DFT results

According to DFT (PBEsol), fcc Ir [Fm-3m] has a DOS within ~0.2 eV of EF of 0.892 states/eV per atom and an avg. Fermi velocity vF of 8.094 10⁵ m/s.

According to DFT (PBE), a C1 Ge2 Si3(100) slab [I-4m2] (5.5 Å thick layer) has a DOS within ~0.2 eV of EF of 0.440 states/eV per atom.

According to revPBE, a Co1 Fe1(110) slab [Pm-3m] (7.8 Å thick layer) has a DOS within ~0.2 eV of EF of 0.727 states/eV per atom, a spin polarization near EF of -56.34 % and a largest local magnetic moment (spin contribution) of 2.744 μ_B.

At the DFT (PBEsol) level, an Al3 Cu1 Gd1(100) slab [I4mm] (8.3 Å thick layer) shows a DOS within ~0.2 eV of EF of 0.640 states/eV per atom, a spin polarization near EF of -19.90 % and a largest local magnetic moment (spin contribution) of 6.842 μ_B.

At the DFT (PBE) level, a Mo2 W3(110) slab [C2/m] (12.6 Å thick layer) shows a DOS within ~0.2 eV of EF of 0.732 states/eV per atom.

At the DFT (PBEsol) level, a (010) film of NbMn (about 11 Å thick ({110} on the underlying cubic axes), with Ti for the outermost Mn) shows a DOS within ~0.2 eV of EF of 1.077 states/eV per atom.

According to BLYP, a Li(110) slab [Im-3m] (7.3 Å thick layer) has a DOS within ~0.2 eV of EF of 0.534 states/eV per atom.

At the DFT (PBE) level, a B1 Fe1(001) slab [Cmcm] (8.9 Å thick layer) shows a DOS within ~0.2 eV of EF of 0.776 states/eV per atom, a spin polarization near EF of -54.17 % and a largest local magnetic moment (spin contribution) of 1.699 μ_B.

At the DFT (PBEsol) level, an Al1 Ti1(11-20) slab [P-6m2] (7.1 Å thick layer) shows a DOS within ~0.2 eV of EF of 0.915 states/eV per atom.

At the DFT (PBEsol) level, an Al1 Cu1(110) slab [P4/mmm] (7.9 Å thick layer) shows a DOS within ~0.2 eV of EF of 0.334 states/eV per atom.

At the r2SCAN meta-GGA level, a Ge1 Si3 Ti2(100) slab [C2] (4.2 Å thick layer) shows a DOS within ~0.2 eV of EF of 0.480 states/eV per atom.

According to PBE+D3(BJ), a 2D sheet of Cu1 O2 Sn1 [P4mm] (2-layer slab) (remark: doubtful) has a DOS within ~0.2 eV of EF of 0.306 states/eV per atom.

At the rVV10 level, a 2D sheet of Hf1 S3 Te1 Zr1 [Cm] (5-layer slab) shows a DOS within ~0.2 eV of EF of 0.116 states/eV per atom.

According to PBE+D3(BJ), a 2D sheet of Cd1 S3 Sn1 [R3m] (3-layer slab) has a DOS within ~0.2 eV of EF of 0.255 states/eV per atom.

At the DFT (PBEsol) level, C1 Ge4 Si3 [Cm] shows a DOS within ~0.2 eV of EF of 0.136 states/eV per atom.

At the PW91 level, a film with its surfaces parallel to the (111) planes of Cu (about 10 Å thick, with nickel in place of the outermost copper) shows a DOS within ~0.2 eV of EF of 0.967 states/eV per atom, a spin polarization near EF of -41.80 % and a largest local magnetic moment (spin contribution) of 0.295 μ_B.

According to DFT (PBEsol), the (110) surface of IrCuAl2 [P4/mmm] (6.3 Å film) has a DOS within ~0.2 eV of EF of 0.418 states/eV per atom.

At the DFT (PBEsol) level, Al3 Cu2 [Immm] shows a DOS within ~0.2 eV of EF of 0.350 states/eV per atom.

According to DFT (PBEsol), a Si1 Zr3(110) slab [P4_2/n] (7.7 Å thick layer) has a DOS within ~0.2 eV of EF of 1.062 states/eV per atom.

At the rVV10 level, FeB-type HfSi [Pnma] shows a DOS within ~0.2 eV of EF of 0.230 states/eV per atom.

At the DFT (PBE) level, the (001) surface of Cd [Fm-3m] (6.8 Å film) (remark: doubtful) shows a DOS within ~0.2 eV of EF of 0.398 states/eV per atom.

According to DFT (PBEsol), a film with its surfaces parallel to the (100) planes of Bi1 In1 (ca. 12 Å thick) (remark: doubtful) has a DOS within ~0.2 eV of EF of 0.506 states/eV per atom.

According to DFT (PBE), the (100) surface of FePtPd2Ni2 [C2] (8.7 Å film) has a DOS within ~0.2 eV of EF of 1.113 states/eV per atom, a spin polarization near EF of -65.51 % and a largest local magnetic moment (spin contribution) of 3.172 μ_B.

At the DFT (PBEsol) level, a 2D sheet of Janus PtSSe [P3m1] (4-layer slab) (remark: doubtful) shows a DOS within ~0.2 eV of EF of 0.173 states/eV per atom.

According to r2SCAN meta-GGA, Hf1 N3 Ti1 Zr1 [Imm2] has a DOS within ~0.2 eV of EF of 0.372 states/eV per atom.

At the DFT (PBEsol) level, Pt1 Sc2 Zn1 [Fm-3m] shows a DOS within ~0.2 eV of EF of 0.557 states/eV per atom and an avg. Fermi velocity vF of 4.485 10⁵ m/s.

At the DFT (PBEsol) level, a B2 TiRu(110) slab (8.6 Å thick layer) shows a DOS within ~0.2 eV of EF of 0.706 states/eV per atom.

At the WC level, a Mo(110) slab [Im-3m] (20.1 Å thick layer) shows a DOS within ~0.2 eV of EF of 0.777 states/eV per atom.

According to r²SCAN+SOC, the (001) surface of HfTa2C3 [I4/mmm] (13.5 Å film) has a DOS within ~0.2 eV of EF of 0.304 states/eV per atom.

According to DFT-LDA, a B1 Co2(101) slab [I4/mcm] (4.8 Å thick layer) has a DOS within ~0.2 eV of EF of 1.274 states/eV per atom, a spin polarization near EF of -69.46 % and a largest local magnetic moment (spin contribution) of 1.075 μ_B.

At the DFT (PBE) level, a Co1 Si1 V1(100) slab [Pnma] (11.8 Å thick layer) shows a DOS within ~0.2 eV of EF of 0.719 states/eV per atom.

According to r2SCAN meta-GGA, a film with its surfaces parallel to the (111) planes of Cr (about 7 Å thick, with manganese in place of the outermost chromium) (remark: doubtful) has a DOS within ~0.2 eV of EF of 0.588 states/eV per atom, a spin polarization near EF of 15.85 % and a largest local magnetic moment (spin contribution) of 3.612 μ_B.